First-principles data

* ZnIn₄P₄S (R3m, No. 160): GW (G0W0 from r2SCAN) calculated smallest direct gap 1.369 eV
* GaN, under uniaxial strain of +1.2% in the [11̄00] direction: SOGGA11 energy relative to the unstrained cell 1.334 meV/atom, uniaxial stress, positive in tension 3.245 GPa